{"compound": "fcc Rh(111) with one adsorbed Rh atom per cell", "system": "surface unit cell of area 100 Å²", "method": "r2SCAN", "mean distance between added Rh atoms and their bonded Rh neighbors in the substrate [Å]": 2.45}